Calculated properties

With r2SCAN+rVV10, we obtain for rhombohedral BaSr4O5 [R-3m] a rigidity modulus of 53 GPa and a tensile modulus of 135 GPa.
Calculations on rhombohedral Y6WO12 [R-3] with DFT (r2SCAN) yield a rigidity modulus of 73 GPa and a tensile modulus of 190 GPa.
Calculations on rhombohedral KSc4SbAs2Te2 [R-3m] with DFT (r2SCAN) yield a rigidity modulus of 35 GPa and a tensile modulus of 86 GPa.
With r2SCAN+rVV10, we obtain for Zn11PdTe8Se4 [P1] a rigidity modulus of 20 GPa and a tensile modulus of 54 GPa.
Calculations on cubic NbCu3Po4 [P-43m] with DFT (r2SCAN) yield a rigidity modulus of 20 GPa and a tensile modulus of 49 GPa.
With r2SCAN+U, we obtain for CaV3O4 [Pmma] a rigidity modulus of 95 GPa and a tensile modulus of 238 GPa.
Calculations on hexagonal Na3AuGe5 [P-62m] with r2SCAN+rVV10 yield a rigidity modulus of 27 GPa and a tensile modulus of 69 GPa.
With DFT (r2SCAN), we obtain for cubic Cu3Cd2Al [P4132] a rigidity modulus of 61 GPa and a tensile modulus of 156 GPa.
Calculations on orthorhombic LiAl7As6S2 [Pbam] with r2SCAN+rVV10 yield a rigidity modulus of 35 GPa and a tensile modulus of 89 GPa.
Calculations on tetragonal CsRh28Te4 [P4/mmm] with DFT (r2SCAN) yield a rigidity modulus of 46 GPa and a tensile modulus of 113 GPa.
Calculations on monoclinic SbO2(OH)·H2O [Pc] with r2SCAN+D4 yield a rigidity modulus of 38 GPa and a tensile modulus of 94 GPa.
Calculations on rhombohedral BiIn3(BO3)4 [R-3c] with DFT (r2SCAN) yield a rigidity modulus of 64 GPa and a tensile modulus of 169 GPa.
Calculations on Sc2CuSi2 [P4/mbm] with DFT (r2SCAN) yield a rigidity modulus of 75 GPa and a tensile modulus of 184 GPa.
Calculations on NaLi2Co4Ga5 [P4/nmm] with r2SCAN+rVV10 yield a rigidity modulus of 23 GPa and a tensile modulus of 55 GPa.
Calculations on monoclinic Na5Ta12N20 [C2/m] with DFT (r2SCAN) yield a rigidity modulus of 113 GPa and a tensile modulus of 279 GPa.
With DFT (r2SCAN), we obtain for orthorhombic TiMo2Ga2B4 [Immm] a rigidity modulus of 165 GPa and a tensile modulus of 400 GPa.